Simulation summary

At the HSE06 level, substitutional Mn on the La site (MnLa) in hexagonal La2O3 (P-3m1) (charge +1, spin 3/2, about Cs symmetry, nucleus: La with 7 O at 2.36 to 2.70 Å, 3.95 Å from the atom with the most spin, mean of 2 alike) (remark: hardly checked against measurements for such a metal; this charge is never the stable one; the isotropic part lacks core polarization) shows an isotropic hyperfine constant a_iso of ¹³⁹La of -0.53 MHz and an anisotropic ¹³⁹La hyperfine coupling constant b (A∥ = a + 2b) of -0.45 MHz.